Simulation summary

Calculations on the aqueous cleavage of the Si-Ge bond of SiHF2-GeH3 (a cluster model of SiGe) by HF (3 further explicit waters, etchant at 1 mol/L, associative path) with B3LYP-D4/C-PCM (remark: this method missed its lab check; ωB97M-V's barriers for Ge and SiGe are far above those from measured etch rates) yield a G(top) − G(bottom) at 25 °C for the two points that set the ωB97M-V barrier of 86.6 kJ mol⁻¹.
With B3LYP-D4/C-PCM, we obtain for V-O bond breaking by HF$_{2}$⁻(aq) in V$_{2}$O$_{5}$ modeled as a VO(OH)$_{2}$-OVO(OH)$_{2}$ cluster (3 extra explicit H2O, [etchant] = 1 M, incoming ligand coordinates to the metal first) (remark: this method missed its lab check; the metal has fewer neighbors than in many solids, so may react far more easily than its film; the metal may hold too few waters; ωB97M-V's barriers on metals are below measured ones; forms with a further bridge, which can be much lower, were left out) a G(top) − G(bottom) at 25 °C for the two points that set the ωB97M-V barrier of 24.4 kJ mol⁻¹.
With B3LYP-D4/C-PCM, we obtain for the aqueous cleavage of the Si-Ge bond of Si(OSiH3)(GeH3)2-GeH3 (a cluster model of SiGe under its native oxide) by F⁻ (3 extra explicit H2O, [etchant] = 1 M, associative pathway) (remark: this method missed its lab check; ωB97M-V's barriers for Ge and SiGe are far above those from measured etch rates) a G(top) − G(bottom) at 25 °C for the two points that set the ωB97M-V barrier of 77.5 kJ mol⁻¹.
With B3LYP-D4/C-PCM, we obtain for the aqueous cleavage of the Si-O bond of Si(C(CH3)3)(OH)2-OSiH3 (a cluster model of a low-k film or a silane's monolayer) by F⁻ (3 extra explicit H2O, [etchant] = 1 M, associative pathway) (remark: this method missed its lab check) a G(top) − G(bottom) at 25 °C for the two points that set the ωB97M-V barrier of 102.5 kJ mol⁻¹.
Calculations on Si-H bond cleavage in SiH(SiH$_{3}$)$_{2}$-H (Si cluster model) by aqueous HCl (3 additional explicit water molecules, 1 M preassociated etchant, direct pathway without adduct formation) with B3LYP-D4/C-PCM (remark: this method missed its lab check) yield a G(top) − G(bottom) at 25 °C for the two points that set the ωB97M-V barrier of 112.4 kJ mol⁻¹.
Calculations on the aqueous oxidation of the Si-Ge bond of SiH2(OH)-GeH3 (a cluster model of SiGe) by HO2⁻ (3 further explicit waters, etchant at 1 mol/L, multistep oxidation) with B3LYP-D4/C-PCM (remark: this method missed its lab check; ωB97M-V's barriers for Ge and SiGe are far above those from measured etch rates) yield a G(top) − G(bottom) at 25 °C for the two points that set the ωB97M-V barrier of 44.3 kJ mol⁻¹.
Calculations on OH⁻-mediated Si–N bond scission in aqueous solution at a Si(OH)-NH vertex of the Si$_{4}$(NH)$_{6}$ cage (silicon nitride cluster model, H on the other vertices) (3 extra explicit H2O, [etchant] = 1 M, associative pathway) with B3LYP-D4/C-PCM (remark: this method missed its lab check; ωB97M-V's Si-N barriers are far below those from measured etch rates) yield a G(top) − G(bottom) at 25 °C for the two points that set the ωB97M-V barrier of 70.0 kJ mol⁻¹.
Calculations on the rupture of the Ge–H bond in GeH(GeH$_{3}$)$_{2}$-H (a cluster representing germanium) on reaction with H$_{2}$F$_{3}$⁻ in aqueous medium (explicit solvation by 3 extra waters, 1 molar etchant, direct channel, not via an adduct) with B3LYP-D4/C-PCM (remark: this method missed its lab check; ωB97M-V's barriers for Ge and SiGe are far above those from measured etch rates) yield a G(top) − G(bottom) at 25 °C for the two points that set the ωB97M-V barrier of 138.4 kJ mol⁻¹.
With B3LYP-D4/C-PCM, we obtain for the aqueous cleavage of the Si-O bond of Si(CH3)3-OSi(OH)3 (a cluster model of a silylated oxide or low-k film) by water (helped by NH3) (explicit solvation by 3 extra waters, 1 molar etchant, direct channel, not via an adduct) (remark: this method missed its lab check) a G(top) − G(bottom) at 25 °C for the two points that set the ωB97M-V barrier of 99.9 kJ mol⁻¹.
With B3LYP-D4/C-PCM, we obtain for Si–O bond cleavage by aqueous OH⁻ in the low-k organosilicate cluster model Si(OSiH$_{3}$)(CH$_{3}$)$_{2}$-OSiH$_{3}$ (3 extra explicit H2O, [etchant] = 1 M, associative pathway) (remark: this method missed its lab check) a G(top) − G(bottom) at 25 °C for the two points that set the ωB97M-V barrier of 77.2 kJ mol⁻¹.
Calculations on the aqueous cleavage of the Ge-Si bond of GeH2(SiH3)-SiH3 (a cluster model of SiGe) by OH⁻ with N(CH3)4⁺ (3 further explicit waters, etchant at 1 mol/L, its parts already together, direct path with no adduct) with B3LYP-D4/C-PCM (remark: this method missed its lab check; ωB97M-V's barriers for Ge and SiGe are far above those from measured etch rates) yield a G(top) − G(bottom) at 25 °C for the two points that set the ωB97M-V barrier of 116.8 kJ mol⁻¹.
With B3LYP-D4/C-PCM, we obtain for the aqueous cleavage of the In-O bond of In(OH)2(H2O)-OGa(OH)2(H2O) (a cluster model of an oxide of In, Ga, Zn or Sn, such as IGZO or ITO) by HF (3 extra explicit H2O, [etchant] = 1 M, incoming ligand coordinates to the metal first) (remark: this method missed its lab check; the metal has fewer neighbors than in many solids, so may react far more easily than its film; the metal may hold too few waters; ωB97M-V's barriers on metals are below measured ones; forms with a further bridge, which can be much lower, were left out) a G(top) − G(bottom) at 25 °C for the two points that set the ωB97M-V barrier of 35.6 kJ mol⁻¹.
Calculations on the aqueous cleavage of the Si-O bond of SiF3-OSi(CH3)3 (a cluster model of a silylated oxide or low-k film) by water (helped by H3PO4) (3 further explicit waters, etchant at 1 mol/L, associative path) with B3LYP-D4/C-PCM (remark: this method missed its lab check) yield a G(top) − G(bottom) at 25 °C for the two points that set the ωB97M-V barrier of 52.8 kJ mol⁻¹.
With B3LYP-D4/C-PCM, we obtain for the reaction Si(OH)$_{3}$-OSn(OH)$_{3}$ + HF + H$_{3}$O⁺ (aqueous Si–O cleavage, Sn silicate cluster model) (associative mechanism, 3 additional explicit waters, preformed etchant complex at 1 mol/L) (remark: this method missed its lab check; the metal has fewer neighbors than in many solids, so may react far more easily than its film; the metal may hold too few waters; forms with a further bridge, which can be much lower, were left out) a G(top) − G(bottom) at 25 °C for the two points that set the ωB97M-V barrier of 58.7 kJ mol⁻¹.
Calculations on the aqueous oxidation of the Si-H bond of Si(GeH3)F2-H (a cluster model of SiGe) by H2O2 (3 further explicit waters, etchant at 1 mol/L, multistep oxidation) with B3LYP-D4/C-PCM (remark: this method missed its lab check) yield a G(top) − G(bottom) at 25 °C for the two points that set the ωB97M-V barrier of 73.9 kJ mol⁻¹.
With B3LYP-D4/C-PCM, we obtain for Si-N bond breaking by H2O (aqueous, Si3N4 cluster model Si(OH)$_{3}$-NH$_{2}$) (extra explicit H2O: 4, medium: pure water, mechanism: associative) (remark: this method missed its lab check; ωB97M-V's Si-N barriers are far below those from measured etch rates) a G(top) − G(bottom) at 25 °C for the two points that set the ωB97M-V barrier of 53.7 kJ mol⁻¹.
With B3LYP-D4/C-PCM, we obtain for the aqueous cleavage of the Hf-N bond of Hf(NH2)3-NHHf(NH2)3 (a cluster model of a nitrogen-rich nitride of Hf) by HF with H3O⁺ (pathway with the new ligand coordinating to the metal first, 3 additional explicit waters, preformed etchant complex at 1 mol/L) (remark: this method missed its lab check; the metal has fewer neighbors than in many solids, so may react far more easily than its film; the metal may hold too few waters; ωB97M-V's barriers on metals are below measured ones; forms with a further bridge, which can be much lower, were left out) a G(top) − G(bottom) at 25 °C for the two points that set the ωB97M-V barrier of 36.2 kJ mol⁻¹.
Calculations on the aqueous cleavage of the Si-H bond of Si(OSiH3)3-H (a cluster model of silicon's native oxide) by H3PO4 (3 further explicit waters, etchant at 1 mol/L, associative path) with B3LYP-D4/C-PCM (remark: this method missed its lab check) yield a G(top) − G(bottom) at 25 °C for the two points that set the ωB97M-V barrier of 112.1 kJ mol⁻¹.
Calculations on the H$_{2}$F$_{3}$⁻-induced splitting of the Si–N bond of the water-solvated silicon nitride cluster Si(OH)$_{3}$-NH$_{2}$ (3 extra explicit H2O, [etchant] = 1 M, associative pathway) with B3LYP-D4/C-PCM (remark: this method missed its lab check; ωB97M-V's Si-N barriers are far below those from measured etch rates) yield a G(top) − G(bottom) at 25 °C for the two points that set the ωB97M-V barrier of 31.4 kJ mol⁻¹.
Calculations on the hydrolytic cleavage of the Si–H bond in Si(SiH$_{3}$)$_{2}$F-H (a cluster representing silicon) in liquid water (extra explicit H2O: 3, medium: pure water, mechanism: associative) with B3LYP-D4/C-PCM (remark: this method missed its lab check) yield a G(top) − G(bottom) at 25 °C for the two points that set the ωB97M-V barrier of 81.9 kJ mol⁻¹.
Calculations on the aqueous cleavage of the Si-O bond of Si(C2H5)(OH)2-OSiH3 (a cluster model of a low-k film or a silane's monolayer) by HF with H3O⁺ (associative mechanism, 3 additional explicit waters, preformed etchant complex at 1 mol/L) with B3LYP-D4/C-PCM (remark: this method missed its lab check) yield a G(top) − G(bottom) at 25 °C for the two points that set the ωB97M-V barrier of 68.0 kJ mol⁻¹.
Calculations on the aqueous cleavage of the Ge-N bond of Ge(OH)3-NHGeH3 (a cluster model of germanium oxynitride) by HF (3 extra explicit H2O, [etchant] = 1 M, associative pathway) with B3LYP-D4/C-PCM (remark: this method missed its lab check) yield a G(top) − G(bottom) at 25 °C for the two points that set the ωB97M-V barrier of 44.6 kJ mol⁻¹.
With B3LYP-D4/C-PCM, we obtain for the aqueous reaction Si(OH)$_{3}$-NHSiH$_{3}$ + H$_{3}$PO$_{4}$ + H$_{3}$O⁺ (Si–N cleavage, silicon nitride cluster model) (associative mechanism, 3 additional explicit waters, preformed etchant complex at 1 mol/L) (remark: this method missed its lab check; ωB97M-V's Si-N barriers are far below those from measured etch rates) a G(top) − G(bottom) at 25 °C for the two points that set the ωB97M-V barrier of 21.1 kJ mol⁻¹.
Calculations on the aqueous cleavage of the Ge-Ge bond of GeH3-GeH3 (a cluster model of germanium) by OH⁻ (explicit solvation by 3 extra waters, 1 molar etchant, direct channel, not via an adduct) with B3LYP-D4/C-PCM (remark: this method missed its lab check; ωB97M-V's barriers for Ge and SiGe are far above those from measured etch rates) yield a G(top) − G(bottom) at 25 °C for the two points that set the ωB97M-V barrier of 106.2 kJ mol⁻¹.
With B3LYP-D4/C-PCM, we obtain for the aqueous cleavage of the Ge-O bond of Ge(OH)3-OSi(OH)3 (a cluster model of SiGe's oxide) by H2O2 (keeping its O-O bond) (3 extra explicit H2O, [etchant] = 1 M, associative pathway) (remark: this method missed its lab check) a G(top) − G(bottom) at 25 °C for the two points that set the ωB97M-V barrier of 43.3 kJ mol⁻¹.
With B3LYP-D4/C-PCM, we obtain for Ge–O bond cleavage in Ge(OH)$_{2}$F-OGe(OH)$_{3}$ (a cluster model of GeO$_{2}$) by HF in aqueous solution (3 extra explicit H2O, [etchant] = 1 M, associative pathway) (remark: this method missed its lab check) a G(top) − G(bottom) at 25 °C for the two points that set the ωB97M-V barrier of 21.0 kJ mol⁻¹.
With B3LYP-D4/C-PCM, we obtain for the aqueous cleavage of the B-O bond of [B(OH)2F-OSiH3]⁻ (a cluster model of borosilicate glass) by H3PO4 (3 more waters included explicitly, 1 mol dm⁻³ etchant, proceeds dissociatively) (remark: this method missed its lab check) a G(top) − G(bottom) at 25 °C for the two points that set the ωB97M-V barrier of 34.3 kJ mol⁻¹.
With B3LYP-D4/C-PCM, we obtain for H$_{3}$PO$_{4}$-facilitated water attack on cluster-modeled SiGe (GeH$_{2}$(SiH$_{3}$)-SiH$_{3}$) with Ge-Si bond rupture in an aqueous medium (explicit solvation by 3 extra waters, 1 molar etchant, direct channel, not via an adduct) (remark: this method missed its lab check; ωB97M-V's barriers for Ge and SiGe are far above those from measured etch rates) a G(top) − G(bottom) at 25 °C for the two points that set the ωB97M-V barrier of 208.0 kJ mol⁻¹.
With B3LYP-D4/C-PCM, we obtain for the aqueous cleavage of the Y-O bond of YCl2(H2O)-OY(OH)2(H2O) (a cluster model of Y2O3) by acid hydrolysis with H3O⁺ (3 further explicit waters, etchant at 1 mol/L, hydrolysis) (remark: this method missed its lab check; the metal has fewer neighbors than in many solids, so may react far more easily than its film; the metal may hold too few waters; ωB97M-V's barriers on metals are below measured ones; forms with a further bridge, which can be much lower, were left out) a G(top) − G(bottom) at 25 °C for the two points that set the ωB97M-V barrier of 54.7 kJ mol⁻¹.
Calculations on the aqueous-phase H$_{2}$O$_{2}$ oxidation of the Si(OH)$_{3}$-SiH$_{3}$ cluster model of Si at its Si-Si bond (stepwise oxidative pathway, 1 M etchant, 4 added explicit waters) with B3LYP-D4/C-PCM (remark: this method missed its lab check) yield a G(top) − G(bottom) at 25 °C for the two points that set the ωB97M-V barrier of 80.0 kJ mol⁻¹.
With B3LYP-D4/C-PCM, we obtain for the hydrolysis of the Si–O bond of Si(OSiH$_{3}$)(CH$_{3}$)$_{2}$-OSiH$_{3}$ (a low-k organosilicate cluster model) in aqueous solution (extra explicit H2O: 3, medium: pure water, mechanism: associative) (remark: this method missed its lab check) a G(top) − G(bottom) at 25 °C for the two points that set the ωB97M-V barrier of 139.9 kJ mol⁻¹.
Calculations on the OH⁻-induced splitting of the Si–N bond of the water-solvated silicon nitride cluster Si(NH$_{2}$)$_{3}$-N(SiH$_{3}$)$_{2}$ (3 extra explicit H2O, [etchant] = 1 M, associative pathway) with B3LYP-D4/C-PCM (remark: this method missed its lab check; ωB97M-V's Si-N barriers are far below those from measured etch rates) yield a G(top) − G(bottom) at 25 °C for the two points that set the ωB97M-V barrier of 71.2 kJ mol⁻¹.